Calculated properties

We ran r2SCAN+rVV10 on polar orthorhombic ZrO2 (space group Pca2₁) ((111)-oriented film, +3% biaxial strain) and found that its density is 5.838 g/cm³ and its effective polar phonon frequency is 267 cm-1.
When tetragonal HfO2:Si (P42/nmc, Si at 6.25% of cations) (polar-phase (111) in-plane lattice, ε∥ = +1%, this phase in its lowest-energy epitaxial orientation, single quasirandom Hf30Si2O64 supercell) is calculated with GGA-PBEsol (remark: not checked against measurements; the tetragonal cell is distorted, and is tetragonal only on average), the mean optical permittivity is 5.01.
When gaseous TeO2(OH)2 (name: dihydroxodioxotellurium) is calculated with ωB97M-V//ωB97X-D3(BJ) (remark: not checked against measurements), the vertical ionization energy is 11.70 eV, the adiabatic ionization energy is 10.96 eV, the vertical electron affinity is 1.12 eV, the adiabatic electron affinity is 2.39 eV and the anion vertical detachment energy is 3.89 eV.
When N on O's site next to N on O's site in β-Ga2O3 (C2/m) (charge +2, on the O site with 3 Ga at 1.84 to 1.94 Å) is calculated with r2SCAN meta-GGA, the Bader charge of Ga (mean over 2 atoms 2.3 Å from the defect's centre) is 1.84 e, the Bader charge of Ga (mean over 2 atoms 2.5 Å from the defect's centre) is 1.95 e, the Bader charge of O (mean over 4 atoms 2.7 Å from the defect's centre) is -1.29 e, the Bader charge of Ga (mean over 2 atoms 3.1 Å from the defect's centre) is 1.91 e, the Bader charge of O (mean over 2 atoms 3.2 Å from the defect's centre) is -1.28 e and the Bader charge of Ga (mean over 2 atoms 3.5 Å from the defect's centre) is 1.95 e.
When a beryllium dopant on a silicon site (BeSi) in beta-silicon nitride is calculated with DD-RSH-CAM, the transition level above valence band (0/-1) is 1.42 eV, the transition level below conduction band (0/-1) is 5.46 eV, the transition level above valence band (-1/-2) is 2.33 eV and the transition level below conduction band (-1/-2) is 4.56 eV.
When interstitial N in zinc-blende InP (F-43m) is calculated with DD-RSH-CAM, the distance from the N atom to its nearest neighbour, P (charge +1) is 1.68 Å and the distance from the N atom to its nearest neighbour, P (charge 0) is 1.62 Å.
We ran r2SCAN+rVV10 on Ir5 adsorbed on clean wurtzite ZnO(10-10) (remark: this method missed its lab check; reactions weren't searched for, so a lower one may exist) and found that its energy of a form that breaks surface bonds, relative to the lowest intact form is -0.95 eV.
We ran r2SCAN meta-GGA on an In atom (bonded to 6 O; 2.44 Å from the defect) at interstitial H (charge +1; as a hydroxyl; nearest metals In at 2.4 Å, In at 2.8 Å, In at 2.8 Å, In at 2.9 Å and Ga at 3.0 Å) in amorphous indium gallium zinc oxide with an atomic ratio of In:Ga:Zn = 4:1:1 (remark: not checked against measurements; a learned potential made the glass; without the cell's charged background, about 0.2 eV higher per unit of positive charge; with the core hole its sign may differ) and found that its initial-state In 1s binding-energy shift (relative to its element's mean in the defect-free film) is 0.38 eV and its initial-state In 1s binding-energy shift (relative to the same atom without the defect) is 0.05 eV.
We ran HSE06 ΔSCF on r2SCAN geometries on an interstitial copper atom (Cu_i) in monoclinic hafnium dioxide (P21/c) (charge -1, atom: Hf with 7 O at 2.09 to 2.31 Å and 1 Cu at 2.54 Å, 2.5 Å from the defect) (remark: such values missed their lab check, which had only other elements; the frozen core may make Hf's shifts 10 to 20% too large) and found that its core-level Hf 4f binding-energy shift (relative to the perfect crystal) is -1.38 eV.
When gaseous RuH(PF3)3⁺ (singlet, cation of: hydridotris(trifluorophosphine)ruthenium) is calculated with ωB97X-D3(BJ), the zero-point energy is 1.159 eV.
When a vacancy of La in hexagonal La2O3 (P-3m1) (net spin 1 μB at charge 0 and 0 μB at charge -1, in a metastable form at charge 0) is calculated with DD-r2SCAN (remark: the same atoms are lower as another defect; such values missed their lab check), the vertical emission energy if radiative (electron capture at charge 0) is 3.56 eV.
We ran r2SCAN meta-GGA on an O atom (neighbours Ga at 1.82 Å (which has 3 O), Ga at 1.95 Å (5 O), In at 2.12 Å (5 O); 2.63 Å from the defect) at an O vacancy holding two H (charge 0; as two H on metals; the missing O was bonded to 2 Ga and 1 Zn; nearest metals Zn at 1.8 Å, Ga at 2.0 Å, Ga at 2.2 Å, In at 3.6 Å and Zn at 3.7 Å) in amorphous InGaZnO4 (cooled at 270 K/ps) (remark: such values missed their lab check; a learned potential made the glass; includes a lasting rearrangement of the glass) and found that its quadrupole coupling C_Q of ¹⁷O is 3.93 MHz and its field-gradient asymmetry η is 0.62.
We ran ωB97M-V//r2SCAN+rVV10 on the reaction ZrCl* + F* + SiCl4(g) → ZrCl2* + SiFCl3(g) at a top Zr atom (originally bonded to 6 F) on ZrF4 (β polymorph), (-111) surface (1.80 nm^2 surface supercell) (remark: not checked against measurements) and found that its reaction energy of the ligand's uptake is 0.00 eV.
When CrB-type calcium monosilicide is calculated with GGA-PBEsol (remark: not checked against measurements), the product ρλ of resistivity and mean free path (constant mean free path, along a) is 25.0 ×10⁻¹⁶ Ω m², the product ρλ of resistivity and mean free path (constant mean free path, along b) is 40.5 ×10⁻¹⁶ Ω m², the product ρλ of resistivity and mean free path (constant mean free path, along c) is 17.1 ×10⁻¹⁶ Ω m² and the product ρλ of resistivity and mean free path (constant mean free path, averaged over directions) is 24.4 ×10⁻¹⁶ Ω m².
We ran DFT-LDA on tetragonal (P42/nmc) HfO2 with Si on 6.25% of the cation sites (stress-free, one quasi-random Hf30Si2O64 cell) (remark: the same calculation in r2SCAN+rVV10 missed its lab check; the tetragonal cell is distorted, and is tetragonal only on average) and found that its energy relative to the polar Pca21 phase is -10.3 meV per formula unit.
When a Zn atom (bonded to 5 O at 2.01 to 2.19 Å) in amorphous indium gallium zinc oxide with an atomic ratio of In:Ga:Zn = 5:1:6 (pristine structure from quench run 2) is calculated with r2SCAN meta-GGA (remark: such values missed their lab check; a learned potential made the glass), the quadrupole coupling C_Q of ⁶⁷Zn is 10.2 MHz and the field-gradient asymmetry η is 0.06.
We ran rev-vdW-DF2 on the reaction NH* + O* → OH* + N* on Si-terminated C49-TiSi2(021) (axes a < c < b) (remark: not checked against measurements) and found that its reaction energy (each species adsorbed separately) is 0.35 eV.
We ran HSE06 + Boltzmann transport with a constant relaxation time on LiNi2Sn (Fm-3m) (r²SCAN geometry) (remark: the same calculation in r2SCAN missed its lab check on Hall coefficients for a constant mean free path; the lattice has imaginary phonons at 295 K in one or more functionals) and found that its ordinary weak-field Hall coefficient at 295 K (negative if electron-like) is 0.307 ×10⁻¹⁰ m³/C.
When the Mo knock-on in molybdenum(IV) sulfide (MoS2) (2H polytype, bonded to 6 S, 150-atom cell at 0 K, at r2SCAN+rVV10's lattice, kicked about 3° off the line of one of its bonds, towards that neighbour, 3° from pointing at a bonded neighbour, 130° from the c axis, on a line that passes 0.1 Å from the S atom 2.4 Å ahead) is calculated with r2SCAN molecular dynamics (remark: not checked against measurements), the energy stored in the relaxed damage (after a recoil of 17.2 eV) is 11.01 eV.
We ran CCSD(T) with measured sublimation enthalpies on the reaction Rh(acac)(CO)2(g) + 3 (CH3)2NNH2(g) → Rh(s) + 3 CH3NCH2(g) + 3 HCN(g) + 4 CO(g) + 13/2 H2(g) (acac: acetylacetonate) and found that its reaction enthalpy at 298 K is 6.02 eV.
We ran HSE06 on r2SCAN+rVV10 geometries on La-substituted GaN in the layered hexagonal phase, kept flat, with La at 8.33% cation-site occupancy (epitaxially strained to the (0001) plane of the wurtzite phase at -1% biaxial strain, single Ga44La4N48 SQS) (remark: not checked against measurements) and found that its highest filled level relative to the wurtzite film's (aligned at the anions) is 0.13 eV and its lowest empty level relative to the wurtzite film's (aligned at the anions) is -0.21 eV.
We ran HISS on an N DB with two Ga back bonds and one Al back bond near the Si3N4/Al0.25Ga0.75N interfaces on the polar faces (1.0 Å into the Al0.25Ga0.75N from interface 2, the N face, (000-1), of Al0.25Ga0.75N against Si3N4, total charge 0, reaction: N• + H2 → N-H + H) (remark: one path at one site in one model; the dangling bond's spin starts on another atom; the bonds that change differ from those named; the released atom ends up bonded, not free; an end point may not be fully relaxed; the path dips below its end; not checked against measurements) and found that its energy of the final state relative to the neutral dangling bond alone and H2 in the gas is 0.13 eV.
When the reaction TaNF2* → TaF2* + N* on N-terminated ε-TaN(10-11) is calculated with rev-vdW-DF2 (remark: this method missed its lab check; the saddle has no imaginary mode on a rigid slab), the activation barrier from the adsorbed reactant is 1.44 eV.
We ran ωB97M-V//ωB97X-D3(BJ) on the breakup of the free negative ion LaHCl2⁻ into LaCl2 and H⁻ fragments (remark: not checked against measurements) and found that its dissociation energy at 0 K is 3.39 eV.
When a near-interface N dangling bond in Al2O3/Al0.25Ga0.75N(0001) with two N-Ga back bonds and one N-Al back bond (1.1 Å into the Al0.25Ga0.75N from interface 2, the N face, (000-1), of Al0.25Ga0.75N against Al2O3, total charge 0, reaction: N• + H2 → N-H + H) is calculated with r2SCAN meta-GGA (remark: one path at one site in one model; the start was held apart, and is no minimum; a doubtful saddle; no saddle lies above both ends; not checked against measurements), the forward barrier is 0.00 eV.
When a surface Ni atom (bonded to 6 Al and 4 Ni, and to S of the adsorbate; 0.1 Å above the adsorbate-free surface's top heavy atom) beside intact adsorbed BuSH on clean NiAl(110) surface (adsorption density 1.08 nm⁻²) is calculated with r2SCAN on r2SCAN+rVV10 geometries, the Bader charge of Ni (ground state) is -1.20 e and the Bader charge of Ni (with the core hole, counting its charge) is -0.46 e.
When the gas-phase dissociative electron attachment e⁻ + Cu(NHMe) → Cu + NHMe⁻ is calculated with PBE0-D3(BJ)//ωB97X-D3(BJ) (remark: not checked against measurements), the thermochemical threshold energy at 0 K is 1.71 eV.
We ran RPBE on Ta on Al's site next to a vacancy of Al in Al (Fm-3m) (in the lowest form on its migration path) (remark: the same calculation in PBEsol missed its lab check) and found that its relaxation volume is -6.0 Å³.
We ran PBE0-D3(BJ) on the gas-phase reaction NbCl4(OEt) → NbCl4 + OEt (remark: not checked against measurements) and found that its bond dissociation enthalpy at 298 K is 306.0 kJ/mol and its reaction entropy at 298 K and 1 bar is 188 J/(mol K).
When the gas-phase dissociative electron attachment e⁻ + SiMe3(iPr) → SiMe3⁻ + iPr is calculated with PBE0-D3(BJ)//ωB97X-D3(BJ) (remark: not checked against measurements), the thermochemical threshold energy at 0 K is 2.68 eV.
When a bilayer of MoSSe (Se-Mo-S from the bottom) on MoSSe (S-Mo-Se from the bottom) in AbA BcB stacking (sites lettered from the bottom, anions in capitals, doped by two symmetric gates, carriers at 300 K, atoms held fixed) is calculated with rev-vdW-DF2 (remark: not checked against measurements), the share of the carriers on layer 1 from the bottom with 0.3×10¹³ electrons per cm² is 0.56, the share of the carriers on layer 2 from the bottom with 0.3×10¹³ electrons per cm² is 0.44, the share of the carriers on layer 1 from the bottom with 1×10¹³ electrons per cm² is 0.56, the share of the carriers on layer 2 from the bottom with 1×10¹³ electrons per cm² is 0.44, the share of the carriers on layer 1 from the bottom with 3×10¹³ electrons per cm² is 0.55 and the share of the carriers on layer 2 from the bottom with 3×10¹³ electrons per cm² is 0.45.
We ran optB88-vdW//rev-vdW-DF2 on the reaction CH3Cl* → CH3* + Cl* on Si-terminated ZrSi2(021) (axes c < a < b) (remark: the same calculation in rev-vdW-DF2 missed its lab check) and found that its activation barrier from the adsorbed reactant is 0.44 eV and its energy of the transition state relative to the gas-phase reactant is -0.06 eV.